Computed values

With r2SCAN molecular dynamics, we obtain for the recoil ejection of O from the surface of rearranged form of amorphous SiO2 with F (kick along the outward normal to the O atom, which has 2 O-Si bonds to the surface and lies 0.80 Å below the highest atom, 1.45 nm² cell at 0 K) (remark: not checked against measurements; a learned potential made the glass; from the kinematics of one elastic head-on hit from behind, so not a sputtering threshold) a minimum He projectile energy E<sub>min</sub> for the threshold recoil of 17.0 eV, a minimum Ne projectile energy E<sub>min</sub> for the threshold recoil of 11.0 eV, a minimum Ar projectile energy E<sub>min</sub> for the threshold recoil of 13.3 eV, a minimum Kr projectile energy E<sub>min</sub> for the threshold recoil of 20.2 eV, a minimum Xe projectile energy E<sub>min</sub> for the threshold recoil of 28.1 eV and a min. e-beam energy for threshold recoil of 74.1 keV.
With rev-vdW-DF2, we obtain for MoO(PhEt) adsorbed on Mo(111) (PhEt: ethylbenzene) a shortest Mo-Mo bond length at the adsorbate/surface interface of 2.60 angstrom, a minimum bond length from adsorbed-species carbon to surface molybdenum of 2.23 angstrom, a minimum bond length from adsorbed-species hydrogen to surface molybdenum of 2.08 angstrom, a minimum bond length from adsorbed-species oxygen to surface molybdenum of 1.90 angstrom, a longest carbon-carbon bond length in the adsorbate of 1.52 angstrom and a longest molybdenum-carbon bond length in the adsorbate of 2.50 angstrom.
Calculations on interstitial Ga in InGaZnO4 (P2/m) (Ga and Zn ordered in rows, charge +2, spin 1/2, about Cs symmetry, nucleus: Zn with 5 O at 1.93 to 2.14 Å, 4.81 Å from the atom with the most spin, mean of 2 alike) with r2SCAN on HSE06 geometries (remark: this charge is never the stable one; the sign means little, as η is near 1) yield a zinc-67 nuclear quadrupole coupling constant (NQCC) of 17.7 MHz.
With optB88-vdW//rev-vdW-DF2, we obtain for the reaction RuF5* + B* → RuF4* + BF* on the Ru(0001) surface (remark: the same calculation in rev-vdW-DF2 missed its lab check; further bonds break past the saddle) a barrier height from the separately adsorbed reactants of 0.67 eV.